DFT results

Within r2SCAN ΔSCF on HSE06+D3(BJ) geometries, an Al atom (bonded to 6 O at 1.81 to 2.08 Å; 2.0 Å from the defect's centre; 3.4 Å into the amorphous Al2O3 from the interface) at an O dangling bond (backed by one Al) (charge -1; 1.7 Å into the amorphous Al2O3 from the interface) in a stack of non-crystalline Al$_2$O$_3$ on top of a single WSe$_2$ monolayer (remark: atoms' shifts narrowly missed their lab check; one small model of the interface; includes a wider rearrangement of the stack; a bond of the stack has broken; the defect has rebonded away from its first site; the frozen core made Al's shifts 12% off in test molecules) is found to have a ΔBE (Al 2p, same atom, with defect minus without) of -0.19 eV.
An Al atom (bonded to 5 O at 1.74 to 2.03 Å; 3.8 Å from the defect's centre; 1.4 Å into the amorphous Al2O3 from the interface) at an O vacancy with 2 N in place of 2 O beside it (charge +4; 0.9 Å into the amorphous Al2O3 from the interface) in a stack of amorphous Al$_2$O$_3$ layer on a bixbyite-structured In$_2$O$_3$(001) substrate was studied in HSE06 ΔSCF (remark: atoms' shifts narrowly missed their lab check; one small model of the interface; includes a wider rearrangement of the stack; atoms move off their sites; the frozen core made Al's shifts 12% off in test molecules), where its ΔBE (Al 2p, same atom, with defect minus without) equals 1.38 eV.